Calculated properties

## rhombohedral AlTa2C [R3m]
DFT (PBEsol) results
wavenumber of the lowest-lying optical phonon at the Brillouin zone centre (negative if imaginary): 138.5 cm-1